Calculated properties

intergranular diffusion of Sn along the Σ5 (210)[001] symmetrical tilt boundary in fcc Rh by r2SCAN (remark: this method missed its lab check) → activation energy including any defect formation (along [001]) 2.01 eV, activation energy including any defect formation (along [1-20]) 2.49 eV, activation energy in the easiest direction minus the bulk's -1.41 eV, activation energy in the easiest direction minus the bulk's, plus the segregation energy -2.00 eV
bare monoclinic HfO2(-111), C atom (in C2H6N; bonded to 3 H and N; one of 2 alike) of the adsorbed product of the step Ta(NMe2)5 → Ta(NMe2)4* + NMe2*, coverage 0.76 per nm² by r2SCAN+rVV10 (remark: the product may have lower forms) → shortest bond length C-H 1.09 Å, longest bond length C-H 1.10 Å, bond length C-N 1.45 Å, height above the adsorbate-free surface's top heavy atom 2.1 Å
the (10-14) twin boundary in WC-type TaN by r2SCAN + Landauer transport (remark: this method missed its lab check on pure metals' clean boundaries; a lower structure may exist; sensitive to the cell, as the crystal has few channels) → specific resistance 292 fΩ m², mean electron reflection probability 87.6 %, Landauer conductance per area 0.003001 ×10¹⁵ S/m²
post-reaction complex of the ligand exchange Ti(CH₃)Cl₃ + AlI₃ → Ti(CH₃)Cl₂I + AlClI₂ in the gas phase, singlet spin state by ωB97M-V//ωB97X-D3(BJ) (remark: not checked against measurements) → enthalpy at 298 K relative to the separated reactants -59.3 kJ/mol
SiH₃SiH₂* → SiH₃* + SiH₂* on Si-precovered (8.2 nm⁻²) Ru/Si-terminated CsCl-type RuSi(110), A = 0.97 nm² by harmonic transition-state theory on optB88-vdW//rev-vdW-DF2 (remark: the same calculation in rev-vdW-DF2 missed its lab check on clean surfaces' barriers; the surface itself rearranges; an adsorbed state may be short-lived) → log10 of the forward rate constant in s⁻¹ (200 °C) 7.2, log10 of the forward rate constant in s⁻¹ (300 °C) 7.8, log10 of the forward rate constant in s⁻¹ (400 °C) 8.3
In(CH₃)₂(OH) + H₂O → In(CH₃)(OH)₂ + CH₄ (gas-phase protonolysis) by ωB97X-D3(BJ) → reaction entropy at 298 K and 1 bar -19.3 J/(mol K), zero-point contribution to the reaction enthalpy 3.8 kJ/mol
dissociation of [Co(C₃H₃O₄)(H₂O)₅]²⁺ into [Co(C₃H₂O₄)(H₂O)₄]⁺, H₂O and H⁺ in water, ligand, in any protonation state: malonate by DLPNO-CCSD(T)/CBS//B3LYP-D4 plus ωB97M-V/SMD solvation with no outer waters and a literature proton hydration energy (remark: the same calculation in ωB97M-V/SMD missed its lab check; the method's mean absolute error on like measurements is 4.4 log units) → pKa at 25 °C -9.2
amorphous In-Ga-Zn oxide (In:Ga:Zn = 1:2:1), O atom (bonded to 1 Ga and 3 Zn at 1.85 to 2.21 Å), defect-free, quenched sample 8 by r2SCAN with semicore states (remark: such values missed their lab check; a learned potential made the glass) → quadrupole coupling C_Q of ¹⁷O -2.90 MHz
aqueous-phase [GaBr₂(H₂O)₄]+, octahedral coordination, spin singlet by ωB97M-V/SMD//B3LYP-D4 with no outer waters → intrinsic atomic orbital charge on Ga 0.95 e, mean intrinsic atomic orbital charge per Br ligand -0.42 e, mean intrinsic atomic orbital charge per water ligand 0.22 e, intrinsic atomic orbital charge on the most positive H 0.448 e
short-circuited TiN(111)/Pca2_1-HfO₂(001)/TiN(111) heterostructure with each electrode terminated by its Ti plane, 8 cation planes thick, rock-salt TiN strained to fit the film, abrupt single-domain model, polarization counted from cubic fluorite, with 1/2 O removed and 1/2 N added for each outermost cation at its top interface, polarized away from the top interface by LDA on r2SCAN+rVV10 geometries (remark: not checked against measurements) → out-of-plane electric field in the film (negative if it opposes the polarization) -1.4 MV/cm
F at an interstitial site in amorphous In-Ga-Zn oxide (In:Ga:Zn = 2:2:1 at. ratio) by HISS (remark: a learned potential made the glass; not checked against measurements; a lower hop is often missed; one hop doesn't show how mobile it is) → standard deviation over sites of the lowest single-hop barrier (charge -1, F moves to another place) 0.52 eV
α-Al2O3 (R-3c), Ca on Al's site next to Zn on Al's site, charge -1, spin 1/2, about C1 symmetry, nucleus: Zn with 5 O at 1.90 to 2.25 Å, part of the defect, 2.33 Å from the atom with the most spin by HSE06 → quadrupole coupling eQVzz/h of ⁶⁷Zn 20.4 MHz, field-gradient asymmetry η 0.29, net spin on the atom (in its Voronoi cell) 0.008 electrons, net s spin on the atom (in its PAW sphere) -0.005 electrons, net p spin on the atom (in its PAW sphere) -0.007 electrons, net d spin on the atom (in its PAW sphere) 0.019 electrons